Simulation summary

Formula	Case	Functional	Remark	Result
4H-SiC(0001), with one H on each top Si atom, after adsorbing 6.1 HCl per nm²	0.98 nm² cell	r2SCAN+rVV10	a rebuilt layer, which a real surface needn't reach; on the hexagonally stacked one of this polytype's two terraces	mean Bader charge before modification of surface Si bonded to 1 H of the added atoms 2.88 e; post-modification mean Bader charge of surface Si bound to 1 added H 2.85 e; mean interatomic distance, prior to modification, along the Si–C back bonds that stay intact, for surface Si binding 1 added H 1.884 angstrom; average backbond length to C after the modification for surface Si bound to 1 of the added H (intact backbonds only) 1.874 angstrom
previously adsorbate-free (110) face of GaAs loaded with 6.7 HBr per square nanometer	1.35 nm² surface cell	r2SCAN+rVV10	a rebuilt layer, which a real surface needn't reach	mean Bader charge before modification of surface Ga bonded to 1 Br of the added atoms 0.70 e; post-modification mean Bader charge of surface Ga bound to 1 added Br 0.95 e; mean interatomic distance, prior to modification, along the Ga–As back bonds that stay intact, for surface Ga binding 1 added Br 2.438 angstrom; average backbond length to As after the modification for surface Ga bound to 1 of the added Br (intact backbonds only) 2.433 angstrom
initially bare Ir(111), after adsorbing 15.7 O per nm²	0.76 nm² cell	r2SCAN+rVV10	a rebuilt layer, which a real surface needn't reach	pre-modification mean Bader charge, lifted surface Ir bonded to 5 added O -0.07 e; average Bader charge after modification on lifted surface Ir bonded to 5 added O 1.83 e; pre-modification mean bond distance of intact back bonds to Ir for lifted surface Ir coordinated by 5 added O 2.711 angstrom; mean interatomic distance r(Ir–Ir) in the intact back bonds once the surface is modified, for a lifted surface Ir with 5 added O attached 2.992 angstrom
cubic TaN(100) + 10.4 H/nm² (adsorbed on the bare surface)	0.77 nm² surface cell	r2SCAN+rVV10	a rebuilt layer, which a real surface needn't reach; the slab may be too thin; the starting surface has a lower form	mean Bader charge before modification of surface Ta bonded to 2 H of the added atoms 1.90 e; post-modification mean Bader charge of surface Ta bound to 2 added H 1.80 e; mean interatomic distance, prior to modification, along the Ta–N back bonds that stay intact, for surface Ta binding 2 added H 2.182 angstrom; average backbond length to N after the modification for surface Ta bound to 2 of the added H (intact backbonds only) 2.207 angstrom
initially bare Pd(111), after adsorbing 5.1 F per nm²	0.79 nm² cell	r2SCAN+rVV10	its electronic state is in doubt; r2SCAN+rVV10's magnetism here may be an artefact	mean Bader charge before modification of surface Pd bonded to 1 F of the added atoms -0.04 e; post-modification mean Bader charge of surface Pd bound to 1 added F 0.19 e; ⟨d(Pd–Pd)⟩ of the intact back bonds before modification for surface Pd bonded to 1 of the added F atoms 2.754 angstrom; mean d(Pd–Pd) of intact back bonds, post-modification, surface Pd with 1 added F 2.746 angstrom
initially unpassivated ZrN(100) with sulfur adsorbed to an areal density of 9.5 atoms/nm²	0.84 nm² surface cell	r2SCAN+rVV10	a rebuilt layer, which a real surface needn't reach; the slab may be too thin	mean Bader charge before modification of surface Zr bonded to 2 S of the added atoms 1.99 e; post-modification mean Bader charge of surface Zr bound to 2 added S 2.29 e; mean interatomic distance, prior to modification, along the Zr–N back bonds that stay intact, for surface Zr binding 2 added S 2.293 angstrom; average backbond length to N after the modification for surface Zr bound to 2 of the added S (intact backbonds only) 2.259 angstrom
originally adsorbate-free NiSi(010) (space group setting Pnma, shortest cell edge b) after an uptake of 21.3 F atoms/nm²	1.13 nm² surface cell	r2SCAN+rVV10	a rebuilt layer, which a real surface needn't reach; the starting surface has a lower form	mean Bader charge before modification of surface Ni bonded to 1 F of the added atoms -0.53 e; post-modification mean Bader charge of surface Ni bound to 1 added F -0.09 e; mean interatomic distance, prior to modification, along the Ni–Si back bonds that stay intact, for surface Ni binding 1 added F 2.219 angstrom; average backbond length to Si after the modification for surface Ni bound to 1 of the added F (intact backbonds only) 2.247 angstrom
initially bare GaN(10-10), after replacing 3.0 N per nm² by 3 Br each	0.99 nm² cell	r2SCAN+rVV10	a rebuilt layer, which a real surface needn't reach	mean Bader charge before modification of surface Ga bonded to 1 Br of the added atoms 1.62 e; post-modification mean Bader charge of surface Ga bound to 1 added Br 1.62 e; mean interatomic distance, prior to modification, along the Ga–N back bonds that stay intact, for surface Ga binding 1 added Br 1.909 angstrom; average backbond length to N after the modification for surface Ga bound to 1 of the added Br (intact backbonds only) 1.902 angstrom